IrNi5 (P-62m)
functional: MACE-MPA-0 (machine-learned potential)
formation energy: 0.01 eV/atom

InAlS2 (C2/m)
functional: DFT-LDA
formation energy: -0.91 eV/atom

LuPtAl (Pnma)
functional: r2SCAN+SOC
remark: doubtful: it includes the strain energy of another functional's geometry
formation energy: -1.26 eV/atom

SrHOCl (P63mc)
functional: GGA-PBEsol
formation energy: -2.20 eV/atom

Hf2Se (dihafnium selenide) (P63/mmc)
functional: r2SCAN+SOC
remark: doubtful: it includes the strain energy of another functional's geometry
formation energy: -0.93 eV/atom

Li4SeO5 (C2/c)
functional: HSE
formation energy: -1.68 eV/atom

HfPo (P63/mmc)
functional: OFR2
remark: doubtful: it includes the strain energy of another functional's geometry
formation energy: -0.18 eV/atom

Pt2AgAuGa4 (Pm)
functional: SevenNet-l3i5 (machine-learned potential)
formation energy: -0.41 eV/atom

Pt5Cu7 (C2/m)
functional: r2SCAN+SOC
remark: doubtful: it includes the strain energy of another functional's geometry
formation energy: -0.13 eV/atom

Ru2Rh3Pt2 (C2/m)
functional: BEEF-vdW
formation energy: 0.01 eV/atom

Hf2RuAl3 (P63/mmc)
functional: BEEF-vdW
remark: doubtful: it includes the strain energy of another functional's geometry
formation energy: -0.59 eV/atom

CaRuP (P4/nmm)
functional: MS-PBEl
remark: doubtful: it includes the strain energy of another functional's geometry
formation energy: -0.76 eV/atom

InAl2As3 (Cc)
functional: HSE
formation energy: -0.53 eV/atom

NbSe3 (niobium triselenide) (P21/m)
functional: TM
remark: doubtful: it includes the strain energy of another functional's geometry
formation energy: -0.72 eV/atom

CoPt2Ni3 (P-3m1)
functional: SevenNet-0 (machine-learned potential)
formation energy: 0.05 eV/atom

Ta2WTeS5 (Cm)
functional: PET-MAD-S 1.6 (machine-learned potential)
remark: doubtful: it includes the strain energy of another functional's geometry
formation energy: -0.93 eV/atom